Calculated properties

At the DFT (LDA) level, RuSr₂H₆ in Fm3̄m, No. 225 (biaxial ε∥ = +2%, (001) plane) shows an energy relative to the unstrained structure of 3.304 meV per atom and a mean in-plane stress (negative in compression) of 2.396 GPa.
According to AM05, B₃N₂P in Imm2, No. 44 (biaxial ε∥ = +2.4%, (100) plane) has an energy relative to the unstrained structure of 19.11 meV per atom and a mean in-plane stress (negative in compression) of 16.32 GPa.
At the DFT-r2SCAN level, ZnMgCdSSe₂ in Cc, No. 9 (-0.75% uniaxial deformation along [010]) shows an energy relative to the unstrained structure of 0.253 meV per atom and a longitudinal stress in uniaxial tension (+) or compression (−) of -0.442 GPa.
At the r2SCAN+D4 level, GaSb (biaxial ε∥ = +1%, (001) plane) shows an energy relative to the unstrained structure of 1.547 meV per atom and a mean in-plane stress (negative in compression) of 0.868 GPa.
At the DFT-PBEsol level, t-HfO₂ ((100) plane strained biaxially by +2.4%, remaining dimensions unchanged) shows an energy relative to the unstrained structure of 15.29 meV per atom and a mean in-plane stress (negative in compression) of 8.628 GPa.
At the PET-OMat-S (machine-learned potential) level, Al₃As₂Sb in Imm2, No. 44 (biaxial ε∥ = +3%, (010) plane) shows an energy relative to the unstrained structure of 17.85 meV per atom and a mean in-plane stress (negative in compression) of 3.597 GPa.
According to DFT-PBEsol, wurtzite AlN in P63mc (+1% uniaxial strain along [0001]) has an energy relative to the unstrained structure of 1.022 meV per atom and a longitudinal stress in uniaxial tension (+) or compression (−) of 3.160 GPa.
At the DFT (LDA) level, trigonal Se in P3₁21, No. 152 (biaxial ε∥ = +4.5%, (0001) plane) (remark: doubtful: it relaxed to a cell whose proportions differ from the given one's by over 8%) shows an energy relative to the unstrained structure of 9.156 meV per atom and a mean in-plane stress (negative in compression) of 1.521 GPa.
At the DFT-PBEsol level, GaPt₂Zr₂Sb in I4̄2d, No. 122 (+2.4% axial strain along [110] at fixed cross-section) shows an energy relative to the unstrained structure of 8.411 meV per atom and a longitudinal stress in uniaxial tension (+) or compression (−) of 5.411 GPa.
According to DFT-PBEsol, stannite HgCu₂SiTe₄ in I4̄2m, No. 121 (+1.6% uniaxial deformation along [100]) has an energy relative to the unstrained structure of 0.898 meV per atom and a longitudinal stress in uniaxial tension (+) or compression (−) of 0.653 GPa.
According to MACE-MPA-0 (machine-learned potential), ordered In₀.₅GaAl₀.₅O₃ in R3̄, No. 148 ((0001) plane strained biaxially by +1.5%, remaining dimensions unchanged) has an energy relative to the unstrained structure of 7.162 meV per atom and a mean in-plane stress (negative in compression) of 6.833 GPa.
At the DFT (LDA) level, NaCl-type GaN (biaxial ε∥ = -2%, (111) plane) shows an energy relative to the unstrained structure of 15.81 meV per atom and a mean in-plane stress (negative in compression) of -13.94 GPa.
At the DFT-r2SCAN level, ordered In₀.₆Al₀.₄P₀.₆Sb₀.₄ in R3m, No. 160 (+2.25% shear, axes [112̄0] and [0001]) shows an energy relative to the unstrained structure of 1.164 meV per atom and a tangential stress of 0.615 GPa.
According to DFT-PBEsol, Sc₂Se₂Te in Immm, No. 71 ((100) plane strained biaxially by +1.5%, remaining dimensions unchanged) has an energy relative to the unstrained structure of 3.713 meV per atom and a mean in-plane stress (negative in compression) of 1.693 GPa.
According to MACE-MPA-0 (machine-learned potential), ZnBeTe₂ in R3m, No. 160 ((0001) plane strained biaxially by +2.4%, remaining dimensions unchanged) has an energy relative to the unstrained structure of 12.36 meV per atom and a mean in-plane stress (negative in compression) of 2.974 GPa.
At the DFT-r2SCAN level, Ga2Al5As2Sb5 in R3m (+2.4% uniaxial strain along [0001]) shows an energy relative to the unstrained structure of 5.315 meV per atom and a longitudinal stress in uniaxial tension (+) or compression (−) of 2.587 GPa.